First-principles data

When MgGa5AlN2P5 in P1, No. 1 (intermediate pair) is calculated with TM (remark: doubtful: it includes the strain energy of another functional's geometry), the interaction energy of the pair (negative for attraction) is -0.859 eV.

When the TiCoNiCu (110) surface in P4mm, No. 99 (8.4 Å thick) is calculated with AM05 (remark: doubtful: it includes the strain energy of another functional's geometry), the surface energy is 2.34 J/m2.

We ran BLYP on Hf substituting for Ba in BaNiO3 in P63mc (1 in 6) and found that its net spin moment of the cell is 3.999 μB and its largest spin moment on one atom is 0.820 μB.

When the Fe2PdNi (100) surface in I4/mmm, No. 139 (7.2 Å thick) is calculated with HSE, the largest spin moment on one atom is 3.415 μB.

We ran GGA-PBEsol on the neutral Ag_Au defect (next to 2 Ag, 7 Au and 2 Ge) in Au6Ag2Ge in Cmmm, No. 65 (supercell of 27 atoms) (remark: doubtful: the cells may differ in a second way, such as a distortion that only some of them made, so their differences needn't come from the stated change) and found that its density of states within about 0.4 eV of the Fermi level is 0.318 states/eV per atom.

When 3R-LiTiS2 in R-3m, No. 166 is calculated with WC, the density of states within about 0.4 eV of the Fermi level is 0.547 states/eV per atom.

When a slab model of the (111) surface of ordered W0.5Mo0.5 (~7 Å thick, outermost W replaced by Ru) is calculated with r²SCAN, the density of states within about 0.2 eV of the Fermi level is 1.147 states/eV per atom.

When the P_N defect (site 2 of 2) in Ta2N in P-31m, No. 162 (substitution level 1/9) is calculated with DFT-LDA, the density of states within about 0.4 eV of the Fermi level is 0.408 states/eV per atom.

We ran GGA-PBEsol on the (010) surface of Cd3HgS3Se in Cm (6.3 Å film) and found that its surface energy is 0.34 J/m2.

When Ta2V in P4/mmm, No. 123 is calculated with r²SCAN, the lattice constant a is 3.202 Å, the lattice constant c is 9.670 Å, the density is 13.83 g/cm³, the mean distance to the nearest neighbour is 2.757 Å and the mean distance from V to its 8 nearest neighbours is 2.742 Å.

We ran r²SCAN on a (110) film of ThAu2In (about 12 Å thick, with Hg for the outermost Au) and found that its calculated band gap is 0.00 eV.

When the Se (111) surface in Pm-3m, No. 221 (12.9 Å thick) is calculated with GGA-PBEsol, the work function is 5.08 eV. Experiment gives Se (grey, P3121) a work function of 5.9 eV.

When the (110) surface of NbRuCu in I4mm (9.1 Å film) is calculated with HSE, the calculated band gap is 0.00 eV.

When the BaCu2Al (010) surface in Pmmn, No. 59 (13.9 Å thick) is calculated with r²SCAN, the work function is 3.37 eV.

We ran GGA-PBEsol on the HfVO4 (010) surface in P2/c, No. 13 (15.3 Å thick) and found that its surface energy is 0.86 J/m2.

When the neutral Mg_i defect in MgZn3Se3Te in P3m1, No. 156 (32 atoms per supercell, pure elements as reference) is calculated with r2SCAN+SOC (remark: doubtful: it includes the strain energy of another functional's geometry), the formation energy is 0.93 eV.

We ran DFT-LDA on the Nb_Ge defect in GeCu2O4 in C2/c, No. 15 (substitution level 1/4) (remark: doubtful) and found that its net spin moment of the cell is 0.002 μB and its largest spin moment on one atom is 0.464 μB.

We ran r²SCAN on the PbO2 (110) surface in C2/m, No. 12 (8.8 Å thick) and found that its electron affinity is 6.46 eV.

We ran GGA-PBEsol on the W5Ag3 (100) surface in Immm, No. 71 (8.3 Å thick) and found that its work function is 4.28 eV.

When RuAg2O5 in I4mm, No. 107 is calculated with rev-vdW-DF2, the volume is 15.0 Å³/atom.

When L12 PdCu3 in Pm-3m, No. 221 is calculated with rVV10, the density of states within about 0.4 eV of the Fermi level is 0.398 states/eV per atom.

We ran r2SCAN+rVV10 on S substituting for Se (next to 1 Bi and 2 Sb) in Bi3Sb3Se2Te7 in Cm (1 in 6) (remark: doubtful: it includes the strain energy of another functional's geometry) and found that its substitution energy is 0.05 eV.

When the Ca3Pd2Ag (110) surface in P4/mmm, No. 123 (5.0 Å thick) is calculated with DFT-LDA (remark: doubtful: it includes the strain energy of another functional's geometry), the surface energy is 0.75 J/m2.

When the (11-20) surface of CdZn4S2Te3 in R3m (4.2 Å film) is calculated with r2SCAN+D3(BJ)+SOC (remark: doubtful: it includes the strain energy of another functional's geometry), the surface energy is 0.36 J/m2.

We ran r²SCAN on the HgTl4S2 (100) surface in P-1, No. 2 (7.8 Å thick) and found that its ionization energy is 4.56 eV.

When BeZn3Te3S in R3m, No. 160 is calculated with PET-MAD-S 1.6 (machine-learned potential), the volume is 24.6 Å³/atom.

When the Fe_Nb defect (7-fold site) in Nb5Se4 in I4/m, No. 87 (substitution level 1/15) is calculated with r²SCAN, the lattice constant a is 9.884 Å, the lattice constant c is 3.485 Å, the mean distance from the doped site to its 7 nearest neighbours is 2.671 Å and the change in volume per atom is -0.194 %.

When the neutral V_Sc defect (site 2 of 3) in Sc2Se3 in R-3, No. 148 (40-atom simulation cell, Sc-rich chemical potentials) is calculated with GGA-PBEsol, the formation energy is 7.01 eV.

We ran GGA-PBEsol on the (110) surface of Zr3Mn2Zn in P4/mmm (4.5 Å film) and found that its surface energy is 1.82 J/m2.

When the neutral In_i defect in La3RhPt2In3 in P31m, No. 157 (supercell of 27 atoms) is calculated with HSE (remark: doubtful: a label or description may not fit the structure that was computed), the density of states within about 0.4 eV of the Fermi level is 0.487 states/eV per atom.

We ran AM05 on the neutral Ir_i defect in BaCaIr2N2 in P-4m2, No. 115 (supercell of 24 atoms) and found that its density of states within about 0.4 eV of the Fermi level is 0.343 states/eV per atom.

We ran r²SCAN on the neutral Sn_S defect (site 3 of 7) in Pb4Sn3S7 in Imm2, No. 44 (supercell of 28 atoms) and found that its calculated gap between filled and empty levels is 0.000 eV.